At the r2SCAN level, an In atom (bonded to 5 O; 3.90 Å from the defect) at an O vacancy holding two H (charge 0; as two H on metals; the missing O was bonded to 1 In and 2 Ga; nearest metals Ga at 1.8 Å, In at 2.1 Å, Ga at 2.5 Å, Zn at 3.3 Å and Ga at 3.4 Å) in amorphous mixed oxide of indium, gallium and zinc in the atomic proportions 2:3:1 (remark: such values missed their lab check, which had only other elements; a learned potential made the glass) shows a nuclear quadrupole interaction constant C_Q(¹¹⁵In) of 214 MHz and a quadrupole asymmetry parameter η of 0.38.
At the HSE06 on r2SCAN geometries level, an In atom (bonded to 6 O; 3.54 Å from the defect) at an O vacancy holding one H (charge -1; as H on metal; the missing O was bonded to 3 In; nearest metals In at 2.1 Å, In at 2.4 Å, In at 2.5 Å, In at 3.2 Å and In at 3.6 Å) in amorphous In2O3 (remark: such values missed their lab check, which had only other elements; a learned potential made the glass; it may ionize in a larger cell; metals trap two of the electrons, and in HSE06 such forms are almost never as stable as charge +1; includes a lasting rearrangement of the glass) shows a nuclear quadrupole interaction constant C_Q(¹¹⁵In) of 109 MHz.
According to LAK on r2SCAN geometries, an In atom (bonded to 5 O at 2.09 to 2.29 Å) in amorphous mixed oxide of indium, gallium and zinc in the atomic proportions 4:2:3 (defect-free, melt-quenched sample 1) (remark: such values missed their lab check, which had only other elements; a learned potential made the glass; the sign means little, as η is near 1) has a nuclear quadrupole interaction constant C_Q(¹¹⁵In) of 77 MHz.
According to r2SCAN, an In atom (bonded to 5 O; 3.24 Å from the defect) at interstitial H (charge -1; as a hydroxyl; nearest metals Zn at 2.4 Å, In at 2.6 Å, In at 2.6 Å, Zn at 2.8 Å and In at 3.2 Å) in amorphous InGaZnO4 (remark: such values missed their lab check, which had only other elements; a learned potential made the glass; it may ionize in a larger cell; metals trap two of the electrons, and in HSE06 such forms are almost never as stable as charge +1; includes a lasting rearrangement of the glass) has a nuclear quadrupole interaction constant C_Q(¹¹⁵In) of 91 MHz and a quadrupole asymmetry parameter η of 0.43.
According to LAK on r2SCAN geometries, an In atom (bonded to 6 O; 2.83 Å from the defect) at interstitial H (charge -1; as a hydroxyl; nearest metals Ga at 2.5 Å, In at 2.6 Å, Ga at 2.6 Å, In at 2.8 Å and Ga at 2.9 Å) in amorphous indium-gallium oxide (1:2 In:Ga) (remark: such values missed their lab check, which had only other elements; a learned potential made the glass; metals trap two of the electrons, and in HSE06 such forms are almost never as stable as charge +1; includes a lasting rearrangement of the glass) has a nuclear quadrupole interaction constant C_Q(¹¹⁵In) of 129 MHz.
At the r2SCAN level, an In atom (bonded to 5 O; 3.41 Å from the defect) at an O vacancy (charge +2; the missing O was bonded to 2 In and 1 Ga; nearest metals Ga at 2.2 Å, In at 2.5 Å, In at 2.6 Å, Ga at 3.1 Å and In at 3.4 Å) in amorphous mixed oxide of indium, gallium and zinc in the atomic proportions 1:4:1 (remark: such values missed their lab check, which had only other elements; a learned potential made the glass; the sign means little, as η is near 1) shows a nuclear quadrupole interaction constant C_Q(¹¹⁵In) of -165 MHz and a quadrupole asymmetry parameter η of 0.90.
At the r2SCAN level, an In atom (bonded to 5 O; 3.68 Å from the defect) at an O vacancy holding one H (charge -1; as H on metal; the missing O was bonded to 1 In and 2 Ga; nearest metals Ga at 1.9 Å, Ga at 2.1 Å, In at 2.2 Å, In at 3.5 Å and Ga at 3.7 Å) in amorphous indium-gallium oxide (1:1 In:Ga) (remark: such values missed their lab check, which had only other elements; a learned potential made the glass; metals trap two of the electrons, and in HSE06 such forms are almost never as stable as charge +1) shows a nuclear quadrupole interaction constant C_Q(¹¹⁵In) of 291 MHz and a quadrupole asymmetry parameter η of 0.69.
According to LAK on r2SCAN geometries, an In atom (bonded to 5 O and 1 H; to 6 O without the defect; 1.80 Å from the defect) at an O vacancy holding two H (charge 0; as two H on metals; the missing O was bonded to 3 In and 1 Zn; nearest metals In at 2.1 Å, Zn at 2.1 Å, In at 2.2 Å, In at 2.6 Å and Zn at 2.9 Å) in amorphous indium-zinc oxide (1:3 In:Zn) (remark: such values missed their lab check, which had only other elements; a learned potential made the glass) has a nuclear quadrupole interaction constant C_Q(¹¹⁵In) of -311 MHz.
At the HSE06 on r2SCAN geometries level, an In atom (bonded to 5 O; 3.78 Å from the defect) at an O vacancy (charge +2; the missing O was bonded to 1 In, 1 Ga and 2 Zn; nearest metals Zn at 2.4 Å, In at 2.5 Å, Zn at 2.7 Å, Zn at 2.9 Å and Ga at 3.0 Å) in amorphous In-Ga-Zn oxide (In:Ga:Zn = 1:1:2) (remark: such values missed their lab check, which had only other elements; a learned potential made the glass; includes a lasting rearrangement of the glass; the sign means little, as η is near 1) shows a nuclear quadrupole interaction constant C_Q(¹¹⁵In) of 357 MHz.
According to LAK on r2SCAN geometries, an In atom (bonded to 5 O at 2.05 to 2.20 Å) in amorphous In-Ga-Zn oxide (In:Ga:Zn = 10:1:1) (defect-free, quenched sample 1) (remark: such values missed their lab check, which had only other elements; a learned potential made the glass) has a nuclear quadrupole interaction constant C_Q(¹¹⁵In) of -164 MHz.
At the HSE06 on r2SCAN geometries level, an In atom (bonded to 5 O; to 6 O without the defect; 3.11 Å from the defect) at an O vacancy holding one H (charge +1; as H on metal; the missing O was bonded to 2 In and 2 Zn; nearest metals Zn at 1.8 Å, In at 2.2 Å, Zn at 2.6 Å, In at 3.1 Å and Ga at 3.1 Å) in amorphous mixed oxide of indium, gallium and zinc in the atomic proportions 3:1:1 (remark: such values missed their lab check, which had only other elements; a learned potential made the glass) shows a nuclear quadrupole interaction constant C_Q(¹¹⁵In) of 270 MHz.
At the HSE06 on r2SCAN geometries level, an In atom (bonded to 5 O; 2.51 Å from the defect) at an O vacancy holding two H (charge +2; as one H on metal and a hydroxyl; the missing O was bonded to 2 In and 2 Zn; nearest metals In at 2.2 Å, In at 2.6 Å, Zn at 2.7 Å, Zn at 3.0 Å and In at 3.8 Å) in amorphous mixed oxide of indium, gallium and zinc in the atomic proportions 2:1:2 (remark: such values missed their lab check, which had only other elements; a learned potential made the glass; the structure isn't a minimum in HSE06) shows a nuclear quadrupole interaction constant C_Q(¹¹⁵In) of 215 MHz.
According to LAK on r2SCAN geometries, an In atom (bonded to 6 O at 2.09 to 2.60 Å) in amorphous mixed oxide of indium, gallium and zinc in the atomic proportions 2:1:1 (defect-free, melt-quenched sample 7) (remark: such values missed their lab check, which had only other elements; a learned potential made the glass) has a nuclear quadrupole interaction constant C_Q(¹¹⁵In) of -206 MHz.
At the r2SCAN level, an In atom (bonded to 6 O; to 5 O without the defect; 3.74 Å from the defect) at an O vacancy (charge 0; the missing O was bonded to 3 In and 1 Zn; nearest metals Zn at 1.6 Å, In at 1.9 Å, In at 2.5 Å, In at 2.9 Å and In at 3.1 Å) in amorphous mixed oxide of indium, gallium and zinc in the atomic proportions 3:1:2 (remark: such values missed their lab check, which had only other elements; a learned potential made the glass; it may ionize in a larger cell) shows a nuclear quadrupole interaction constant C_Q(¹¹⁵In) of -319 MHz and a quadrupole asymmetry parameter η of 0.53.
At the r2SCAN level, an In atom (bonded to 5 O; 3.76 Å from the defect) at an O vacancy holding one H (charge -1; as H on metal; the missing O was bonded to 3 In and 1 Ga; nearest metals In at 2.0 Å, Ga at 2.1 Å, In at 2.5 Å, In at 3.3 Å and In at 3.6 Å) in amorphous indium-gallium oxide (3:1 In:Ga) (remark: such values missed their lab check, which had only other elements; a learned potential made the glass; it may ionize in a larger cell; metals trap two of the electrons, and in HSE06 such forms are almost never as stable as charge +1; includes a lasting rearrangement of the glass) shows a nuclear quadrupole interaction constant C_Q(¹¹⁵In) of 285 MHz and a quadrupole asymmetry parameter η of 0.41.
According to LAK on r2SCAN geometries, an In atom (bonded to 6 O; to 5 O without the defect; 3.86 Å from the defect) at an O vacancy holding one H (charge +1; as H on metal; the missing O was bonded to 1 Ga and 2 Zn; nearest metals Ga at 1.9 Å, Zn at 2.0 Å, Zn at 2.3 Å, In at 3.0 Å and Ga at 3.4 Å) in amorphous mixed oxide of indium, gallium and zinc in the atomic proportions 5:1:3 (remark: such values missed their lab check, which had only other elements; a learned potential made the glass; the sign means little, as η is near 1) has a nuclear quadrupole interaction constant C_Q(¹¹⁵In) of -188 MHz.